Compound & Symmetry & Method & Cell length a [Å] & Cell parameter along the c axis [Å] & Calculated density [g/cm^3] & Average nearest-neighbour interatomic distance [Å] & Minimum nearest-neighbour distance [Å] \\
\hline
rhombohedral AuSr2N & #166 & r2SCAN meta-GGA & 3.878 & 22.32 & 6.619 & 2.777 & 2.616 \\